{"formula": "α-cristobalite SiO2(101) with 4.9 single silanols per nm²", "case": "surface O atom (bonded to H and Si, and to Ru of the adsorbate; level with the adsorbate-free surface's top heavy atom) beside the adsorbed product of the step O-Ru(C5H5)* + O3 → O-Ru(C5H5O3)* (earlier: RuCp2 binds at O-H and loses Cp as CpH), coverage 0.61 per nm²", "xc": "r2SCAN+rVV10", "remark": "the product may have lower forms", "O-H bond distance [Å]": 0.97, "O-Si bond distance [Å]": 1.66, "oxygen–ruthenium bond distance to the adsorbate [Å]": 2.38}